First-principles data

* BaLaRu2Ge2 in P4mm: BEEF-vdW theoretical band gap 0.00 eV
* ScCuSe<sub>2</sub> in Pnma, no. 62: r²SCAN formation energy -1.29 eV/atom